Computed values

CaMgTe2 (R-3m) | r2SCANh | calculated E_gap 2.68 eV
HgZn2In4Se9 (P1) | HSE06 | calculated E_gap 1.64 eV
LiSc2O3 (Cmcm) | r2SCANh | calculated E_gap 0.00 eV
Mn2SiO5 (C2/c) | r2SCAN+U | calculated E_gap 0.83 eV
(H3O)Ru3O6(SO4)2 (R3m) | HSE06 | calculated E_gap 0.00 eV
Ta4Pt5Ge5 (Cc) | r²SCAN | calculated E_gap 1.10 eV
Cs4K4CrO5(N3)3F (P1) | HSE06 | calculated E_gap 1.55 eV
Mg3SbP (R3c) | r²SCAN | calculated E_gap 0.77 eV
GaNbMoO7 (Pna21) | r2SCAN+rVV10 | calculated E_gap 2.15 eV
Ga3S4 (P1) | r2SCAN+rVV10 | calculated E_gap 2.69 eV
K8Os3Nb5O24 (I4/mmm) | HSE06 | calculated E_gap 0.48 eV
MgRu2O5 (Cmcm) | r²SCAN | calculated E_gap 0.13 eV
YBiCoO6 (P21/c) | r2SCAN+U+rVV10 | calculated E_gap 0.92 eV
LaNi6Cr7O18 (R-3) | HSE06 | calculated E_gap 4.47 eV
V2WO8 (Cm) | HSE06 | calculated E_gap 2.68 eV
Cs2SnI4 (Cmce) | DD-RSH-CAM with spin-orbit coupling | calculated E_gap 1.57 eV